Computed values

LaAu2Ge2 (P4/nmm)
functional: r2SCAN meta-GGA
formation energy: -0.65 eV/atom